Task: estimate the HSE result for PbB2Se4 [I422].
Answer: magnetic moment 0.00 μ_B/atom

Q: What does r²SCAN give for Ag2GeTe2Se [Cmc21]?
A: The magnetic moment is 0.00 μ_B/atom.